DFT results

PET-MAD-S 1.6 (machine-learned potential) run on orthorhombic Ba2TiSnO6 (space group Amm2), ε_[001] = +2.4%, uniaxial finished: energy relative to the unstrained cell = 4.772 meV/atom, uniaxial stress, positive in tension = 4.586 GPa
rigid-ion Morse (force field) run on hexagonal delafossite ScCuO2, -1.6% (0001) biaxial strain finished: energy relative to the unstrained cell = 5.697 meV/atom, mean in-plane stress, positive in tension = -4.621 GPa
rev-vdW-DF2 run on trigonal ScGe2SbS5 (space group P3m1), +1% (0001) biaxial strain finished: energy relative to the unstrained cell = 1.469 meV/atom, mean in-plane stress, positive in tension = 1.179 GPa
r2SCAN+rVV10 run on 2H-chromium diselenide, -2% (0001) biaxial strain finished: energy relative to the unstrained cell = 10.69 meV/atom, mean in-plane stress, positive in tension = -4.611 GPa
EAM (force field) run on hexagonal TaWCo6 (space group P-6m2), ε_[0001] = -1%, uniaxial finished: energy relative to the unstrained cell = 1.068 meV/atom, uniaxial stress, positive in tension = -2.815 GPa
DFT-PBE run on monoclinic BaBiO3 (space group C2/m), +1% uniaxial strain along [010], other dimensions held finished: energy relative to the unstrained cell = 0.882 meV/atom, uniaxial stress, positive in tension = 1.649 GPa
DFT-PBE run on hexagonal LuAuGe (space group P6_3mc), ε_[0001] = +0.5%, uniaxial finished: energy relative to the unstrained cell = 0.149 meV/atom, uniaxial stress, positive in tension = 0.536 GPa
PET-OMAD-S (machine-learned potential) run on trigonal GeSi5 (space group P3m1), ε_[0001] = -2%, uniaxial finished: energy relative to the unstrained cell = 3.644 meV/atom, uniaxial stress, positive in tension = -2.884 GPa
PET-MAD-S 1.6+D3(BJ) (machine-learned potential) run on ZrSSe, 2D form, under an in-plane biaxial strain of +0.8% finished: energy relative to the unstrained cell = 1.420 meV/atom, mean in-plane stress, positive in tension = 0.695 N/m
DFT-PBEsol run on Lu2AsPO8 (space group I-4m2), +1.6% biaxial strain in the (100) plane, other dimensions held (remark: doubtful) finished: energy relative to the unstrained cell = 7.097 meV/atom
rev-vdW-DF2 run on orthorhombic SnGeSe2 (space group Pmn2_1), -1.5% (010) biaxial strain finished: energy relative to the unstrained cell = 3.380 meV/atom, mean in-plane stress, positive in tension = -1.400 GPa
DFT (LDA) run on CdI2-type MgI2 (space group P-3m1), +2.25% shear strain between [1-100] and [11-20] finished: energy relative to the unstrained cell = 0.922 meV/atom, shear stress = 0.411 GPa
PET-OMat-S (machine-learned potential) run on tetragonal neodymium oxychloride (NdOCl) (space group P4/nmm), ε_[100] = +0.5%, uniaxial finished: energy relative to the unstrained cell = 0.107 meV/atom, uniaxial stress, positive in tension = 0.434 GPa
rigid-ion Morse (force field) run on orthorhombic GeZrO4 (space group Cmmm), uniaxial strain ∥ [010]: +2%, transverse dimensions constant finished: energy relative to the unstrained cell = 7.658 meV/atom, uniaxial stress, positive in tension = 10.76 GPa
PET-OMAD-S (machine-learned potential) run on tetragonal In2PAs (space group P-4m2), +1.5% (001) biaxial strain finished: energy relative to the unstrained cell = 2.820 meV/atom, mean in-plane stress, positive in tension = 1.100 GPa
PET-MAD-S 1.6 (machine-learned potential) run on half-Heusler yttrium palladium bismuthide, ε_[110] = +3%, uniaxial finished: energy relative to the unstrained cell = 7.034 meV/atom, uniaxial stress, positive in tension = 2.988 GPa
PET-OMat-S (machine-learned potential) run on rhombohedral NaLiNb2O6 (space group R3), +2% (11-20) biaxial strain finished: energy relative to the unstrained cell = 4.537 meV/atom, mean in-plane stress, positive in tension = 2.796 GPa
PET-OMat-S (machine-learned potential) run on tetragonal MgCd2ZnTe4 (space group I-4), -0.5% (001) biaxial strain finished: energy relative to the unstrained cell = 0.232 meV/atom, mean in-plane stress, positive in tension = -0.212 GPa
rigid-ion Morse (force field) run on tetragonal SrCaZr2O6 (space group I-42m), uniaxial strain ∥ [001]: +2%, transverse dimensions constant finished: energy relative to the unstrained cell = 7.051 meV/atom, uniaxial stress, positive in tension = 7.889 GPa
SevenNet-0 (machine-learned potential) run on tetragonal KLaTiO4 (space group P4/nmm), -1.6% (001) biaxial strain finished: energy relative to the unstrained cell = 3.458 meV/atom, mean in-plane stress, positive in tension = -2.407 GPa
PET-OMAD-S+D3(BJ) (machine-learned potential) run on monoclinic Al4B3P7 (space group Cm), under biaxial strain of +1% in the (001) plane, other dimensions fixed finished: energy relative to the unstrained cell = 2.548 meV/atom, mean in-plane stress, positive in tension = 2.509 GPa
DFT-PBE run on monoclinic SnGeSb4Se8 (space group Cm), ε_[100] = +1.5%, uniaxial finished: energy relative to the unstrained cell = 0.511 meV/atom, uniaxial stress, positive in tension = 0.376 GPa
PET-MAD-S 1.6 (machine-learned potential) run on WC-type niobium nitride, uniaxial strain ∥ [0001]: +2%, transverse dimensions constant finished: energy relative to the unstrained cell = 8.864 meV/atom, uniaxial stress, positive in tension = 13.27 GPa
non-SCC DFTB (tight binding) run on alpha-quartz SiO2 (space group P3121), -2.4% biaxial strain in the (0001) plane finished: energy relative to the unstrained cell = 3.545 meV/atom, mean in-plane stress, positive in tension = -2.032 GPa
DFT-PBEsol run on BiSbSe3, 2D form, under an in-plane biaxial strain of +0.75% finished: energy relative to the unstrained cell = 0.822 meV/atom, mean in-plane stress, positive in tension = 0.646 N/m
DFT-PBE run on monoclinic Mg3CdZn2O6 (space group Cm), -2% (001) biaxial strain finished: energy relative to the unstrained cell = 5.215 meV/atom, mean in-plane stress, positive in tension = -3.172 GPa
DFT-PBE run on GeSi2O6 (space group C222), +1% uniaxial strain along [010] finished: energy relative to the unstrained cell = 0.337 meV/atom, uniaxial stress, positive in tension = 0.820 GPa
PET-OMat-S (machine-learned potential) run on trigonal VNbCN (space group P3m1), +3% (11-20) biaxial strain finished: energy relative to the unstrained cell = 30.05 meV/atom, mean in-plane stress, positive in tension = 15.49 GPa
DFT-PBEsol run on Ag2NiSn (space group P4/nmm), -1.5% biaxial strain in the (001) plane (remark: doubtful) finished: energy relative to the unstrained cell = 2.317 meV/atom
rVV10 run on hexagonal GeSb4Te7 (space group P-3m1), +2.4% biaxial strain in the (0001) plane, other dimensions held finished: energy relative to the unstrained cell = 10.57 meV/atom, mean in-plane stress, positive in tension = 2.019 GPa
PET-OMat-S (machine-learned potential) run on La3YO6 (space group Cm), -2% biaxial strain in the (001) plane finished: energy relative to the unstrained cell = 9.244 meV/atom, mean in-plane stress, positive in tension = -4.802 GPa
GFN1-xTB (tight binding) run on rhombohedral Co3NiGeSi3 (space group R3), under biaxial strain of +2% in the (0001) plane, other dimensions fixed finished: energy relative to the unstrained cell = 10.67 meV/atom, mean in-plane stress, positive in tension = 6.611 GPa